{"formula": "low-density amorphous InGaZnO₄ (5.53 g/cm³)", "case": "Zn atom (bonded to 4 O at 1.94 to 1.99 Å), no defects, quench #8", "xc": "LAK on r2SCAN geometries", "remark": "such values missed their lab check; a learned potential made the glass", "⁶⁷Zn quadrupole coupling constant (C_Q) [MHz]": 10.8}
{"formula": "In-Ga-Zn oxide (amorphous, 4:1:1 metal atomic ratio)", "case": "Zn atom (bonded to 5 O; to 4 O without the defect; 2.46 Å from the defect) at interstitial H (charge -1; as a hydroxyl; nearest metals Zn at 2.5 Å, In at 2.8 Å, In at 2.8 Å, Ga at 3.0 Å and Ga at 3.1 Å)", "xc": "HSE06 on r2SCAN geometries", "remark": "such values missed their lab check; a learned potential made the glass; it may ionize in a larger cell; metals trap two of the electrons, and in HSE06 such forms are almost never as stable as charge +1", "⁶⁷Zn quadrupole coupling constant (C_Q) [MHz]": -31.5}
{"formula": "In-Ga-Zn oxide (amorphous, 1:3:6 metal atomic ratio)", "case": "Zn atom (bonded to 4 O and 1 H; to 4 O without the defect; 1.96 Å from the defect) at interstitial H (charge -1; as H on metal; nearest metals Ga at 1.6 Å, Zn at 2.0 Å, Zn at 2.1 Å, Zn at 3.2 Å and Zn at 3.3 Å)", "xc": "HSE06 on r2SCAN geometries", "remark": "such values missed their lab check; a learned potential made the glass; usually not the lowest form at this charge", "⁶⁷Zn quadrupole coupling constant (C_Q) [MHz]": 21.3}
{"formula": "In-Ga-Zn oxide (amorphous, 2:1:1 metal atomic ratio)", "case": "Zn atom (bonded to 4 O; 3.98 Å from the defect) at an O vacancy (charge +2; the missing O was bonded to 1 In, 1 Ga and 2 Zn; nearest metals Zn at 1.9 Å, In at 2.4 Å, Zn at 2.8 Å, Ga at 2.8 Å and Ga at 3.6 Å)", "xc": "HSE06 on r2SCAN geometries", "remark": "such values missed their lab check; a learned potential made the glass; includes a lasting rearrangement of the glass", "⁶⁷Zn quadrupole coupling constant (C_Q) [MHz]": 13.4}
{"formula": "In-Ga-Zn oxide (amorphous, 5:1:6 metal atomic ratio)", "case": "Zn atom (bonded to 4 O; 2.62 Å from the defect) at an O vacancy (charge +2; the missing O was bonded to 1 In, 1 Ga and 2 Zn; nearest metals In at 2.2 Å, Zn at 2.6 Å, Zn at 2.8 Å, Ga at 2.9 Å and Zn at 3.0 Å)", "xc": "DFT (r2SCAN)", "remark": "such values missed their lab check; a learned potential made the glass; the structure isn't a minimum in HSE06", "⁶⁷Zn quadrupole coupling constant (C_Q) [MHz]": 39.9, "quadrupolar asymmetry": 0.68}
{"formula": "amorphous oxide of In and Zn in the atomic ratio 1:3", "case": "Zn atom (bonded to 4 O; 3.23 Å from the defect) at an O vacancy (charge 0; the missing O was bonded to 2 In and 2 Zn; nearest metals In at 1.7 Å, Zn at 2.3 Å, In at 2.5 Å, Zn at 2.6 Å and Zn at 3.1 Å)", "xc": "DFT (r2SCAN)", "remark": "such values missed their lab check; a learned potential made the glass; it may ionize in a larger cell; includes a lasting rearrangement of the glass", "⁶⁷Zn quadrupole coupling constant (C_Q) [MHz]": 23.1, "quadrupolar asymmetry": 0.56}
{"formula": "amorphous oxide of Ga and Zn in the atomic ratio 1:1", "case": "Zn atom (bonded to 4 O at 1.91 to 2.00 Å), no defects, quench #1", "xc": "HSE06 on r2SCAN geometries", "remark": "such values missed their lab check; a learned potential made the glass", "⁶⁷Zn quadrupole coupling constant (C_Q) [MHz]": 6.4}
{"formula": "In-Ga-Zn oxide (amorphous, 2:2:1 metal atomic ratio)", "case": "Zn atom (bonded to 5 O; 2.79 Å from the defect) at interstitial H (charge +1; as a hydroxyl; nearest metals Zn at 2.4 Å, In at 2.6 Å, In at 2.7 Å, Zn at 2.8 Å and Ga at 2.9 Å)", "xc": "LAK on r2SCAN geometries", "remark": "such values missed their lab check; a learned potential made the glass", "⁶⁷Zn quadrupole coupling constant (C_Q) [MHz]": -14.3}